Calculated properties

Task: estimate the transition-state theory on r2SCAN+rVV10 (no better than guessing on published processes) result for the initial uptake of tetrakis(dimethylamido)hafnium after the inhibitor acetic acid (100 Pa; a full layer wherever it stays) on bare W(110) against SiOCH (modelled by methylated amorphous SiO2 with 2.8 Si-CH3 and 1.4 OH per nm²) (precursor at 10 Pa) (remark: this method missed its lab check on sticking probabilities; first steps on ideal surfaces, not a film's selectivity; one patch of a glass that a learned potential made; the slab may have a lower form; this approach missed its lab check on selectivity; uptake on SiOCH is rough; uptake on W(110) is rough).
Answer: log10 of the uptake rate on W(110) over that on SiOCH (150 °C) -25.8, log10 of the uptake rate on W(110) over that on SiOCH (250 °C) -21.1 and log10 of the uptake rate on W(110) over that on SiOCH (350 °C) -17.9